Computed values

compound, symmetry, case, method, result
AlTaO4 (110) surface, I4_1md, t_film = 4.6 Å, DFT-PBE, average distance from each atom to its closest neighbor 1.848 Å; slab thickness between the outermost nuclei 4.254 Å; smallest interatomic separation 1.828 Å
ordered Hg0.5Zn0.5S (11-20) surface, P3m1, t_film = 5.9 Å, HSE06@PBE, electron affinity 3.85 eV